Compound, Symmetry, System, Method, Theoretical electronic band gap [eV]
Ba₂ScNbO₆, P4/mmm, at a pressure of 7.5 GPa, GGA-PBEsol, 0.6
RbO3Cl, R3m, -, HSE, 7.0